Calculated properties

Q: What does r2SCAN+rVV10 give for the ligand transfer F* + BBr3 → Br* + BFBr2, which hands Br to a top Hf atom (originally bonded to 6 F) on HfF$_4$(100) (1.52 nm² cell)?
A: The r(Br-Hf) at the TS, bond formed is 2.83 Å, the r(B-F) at the TS, bond formed is 1.98 Å, the B-Br separation at the saddle point (bond broken in the reaction) is 2.05 Å, the F-Hf separation at the saddle point (bond broken in the reaction) is 1.98 Å and the lower bound on the magnitude of the transition-state imaginary frequency is 220 cm-1.